DFT results

We ran r2SCAN meta-GGA on tetragonal TaNb5Co4Cu2 in I4/mmm and found that its enthalpy of formation is 0.06 eV/atom.
We ran GGA-PBEsol on trigonal CsYMnBr6(11-20) in P312 (t_film = 7.0 Å) and found that its largest local spin magnetic moment μ_spin is 4.294 Bohr magnetons.
We ran rigid-ion Morse (force field) on orthorhombic SrCa3Ge2O8 in Amm2 and found that its transverse elastic wave velocity in the polycrystal is 3.966 km/s and its ΘD (elastic) is 574.0 K.
When orthorhombic Sc6InGa5 in Immm is calculated with r2SCAN meta-GGA, the average DOS within approximately ±0.4 eV of the Fermi level is 0.551 states/eV per atom.
When the Fe_Ga defect in rhombohedral InGaZnO4 in R3m (1 out of 7) is calculated with r2SCAN-L, the calculated energy gap between occupied and unoccupied states is 0.000 eV.
When cubic PuB12(001) in Fm-3m (t_film = 3.7 Å) is calculated with r2SCAN meta-GGA (remark: doubtful: it includes the strain energy of another functional's geometry), the γ_surf is 3.91 J m-2.
We ran GAM on the O_N defect (site 5 of 8) in monoclinic YSc4In3N8 in Pm (1 out of 16) (remark: doubtful: it includes the strain energy of another functional's geometry) and found that its substitution energy is -2.67 eV.
We ran HSE12 on the neutral V_Ni defect in hexagonal Ni3Al in P63/mmc (supercell of 24 atoms) (remark: doubtful) and found that its M_tot per cell is 9.506 Bohr magnetons.